Simulation summary

We ran DFT-r2SCAN on Li3ReH8 (I-42m) and found that its theoretical lowest direct bandgap including spin-orbit interaction is 3.14 eV.
We ran DFT-r2SCAN on BiP5O14 (Pnma) and found that its theoretical lowest direct bandgap including spin-orbit interaction is 4.91 eV.
When Cs2LiSbBr6 (Fm-3m) is calculated with r²SCAN+rVV10, the theoretical lowest direct bandgap including spin-orbit interaction is 2.95 eV.
We ran r²SCAN+rVV10 on (PCl4)(ICl2) (P-42_1m) and found that its theoretical lowest direct bandgap including spin-orbit interaction is 2.32 eV.
When TlInO2 (R-3m) is calculated with DFT-r2SCAN, the theoretical lowest direct bandgap including spin-orbit interaction is 1.36 eV.
We ran r²SCAN+rVV10 on RbSrMgI5 (C2/c) and found that its theoretical lowest direct bandgap including spin-orbit interaction is 4.02 eV.
When YWO4Br (P-1) is calculated with DFT-r2SCAN, the theoretical lowest direct bandgap including spin-orbit interaction is 3.18 eV.
When AgPbAsTe3 (P2_1/m) is calculated with r²SCAN+rVV10, the theoretical lowest direct bandgap including spin-orbit interaction is 0.57 eV.
When Ba2PaScAs4 (P2/m) is calculated with r²SCAN+rVV10, the theoretical lowest direct bandgap including spin-orbit interaction is 0.30 eV.
We ran r²SCAN+rVV10 on LiTl2HgBr5 (Cmc21) and found that its theoretical lowest direct bandgap including spin-orbit interaction is 1.79 eV.
We ran r²SCAN+rVV10 on PbIn2Br4 (C2/m) and found that its theoretical lowest direct bandgap including spin-orbit interaction is 0.89 eV.
We ran r²SCAN+rVV10 on PbZnSn2Cl8 (P-1) and found that its theoretical lowest direct bandgap including spin-orbit interaction is 2.77 eV.
We ran r²SCAN+rVV10 on PbCd2Cl6 (P-31m) and found that its theoretical lowest direct bandgap including spin-orbit interaction is 3.33 eV.
When Rb3PaPo4 (Cmmm) is calculated with r²SCAN+rVV10, the theoretical lowest direct bandgap including spin-orbit interaction is 0.53 eV.
We ran r²SCAN+rVV10 on KNaCa2Bi2 (P4mm) and found that its theoretical lowest direct bandgap including spin-orbit interaction is 0.91 eV.
We ran DFT-r2SCAN on HfTiSnO6 (P4_2nm) and found that its theoretical lowest direct bandgap including spin-orbit interaction is 2.48 eV.
We ran DFT-r2SCAN on Rb2PbW3O12 (R-3m) and found that its theoretical lowest direct bandgap including spin-orbit interaction is 2.78 eV.
We ran DFT-r2SCAN on NaRa2AmO6 (Fm-3m) and found that its theoretical lowest direct bandgap including spin-orbit interaction is 1.67 eV.
When KNa2SbI6 (R3) is calculated with r²SCAN+rVV10, the theoretical lowest direct bandgap including spin-orbit interaction is 2.51 eV.
When Cs4AuCl3 (Cmmm) is calculated with r²SCAN+rVV10, the theoretical lowest direct bandgap including spin-orbit interaction is 3.70 eV.
We ran r²SCAN+rVV10 on Bi3ScSe6 (P2_1/m) and found that its theoretical lowest direct bandgap including spin-orbit interaction is 0.57 eV.
When Rb3TeO3F3 (R3) is calculated with DFT-r2SCAN, the theoretical lowest direct bandgap including spin-orbit interaction is 3.51 eV.
We ran DFT-r2SCAN on Ag3SbS3 (P21/c) and found that its theoretical lowest direct bandgap including spin-orbit interaction is 1.78 eV.
When KNI (P2_1/c) is calculated with r²SCAN+rVV10, the theoretical lowest direct bandgap including spin-orbit interaction is 3.42 eV.
We ran r²SCAN+rVV10 on KAuS (Cmcm) and found that its theoretical lowest direct bandgap including spin-orbit interaction is 2.44 eV.
When Cs3Rb2KI6 (C2/m) is calculated with r²SCAN+rVV10, the theoretical lowest direct bandgap including spin-orbit interaction is 4.11 eV.
We ran r²SCAN+rVV10 on Na2BiGaBr6 (R3) and found that its theoretical lowest direct bandgap including spin-orbit interaction is 1.39 eV.
We ran r²SCAN+rVV10 on K3Y2BiS6 (C2/m) and found that its theoretical lowest direct bandgap including spin-orbit interaction is 2.72 eV.
We ran DFT-r2SCAN on LiCa3Sb2H (Pnma) and found that its theoretical lowest direct bandgap including spin-orbit interaction is 1.70 eV.
We ran r²SCAN+rVV10 on CsTl2ZnCl5 (I4/mcm) and found that its theoretical lowest direct bandgap including spin-orbit interaction is 3.54 eV.
When AgSbH2Cl8 (C2/m) is calculated with r²SCAN+rVV10, the theoretical lowest direct bandgap including spin-orbit interaction is 1.24 eV.
We ran r²SCAN+rVV10 on Li2TlScI6 (R3) and found that its theoretical lowest direct bandgap including spin-orbit interaction is 2.15 eV.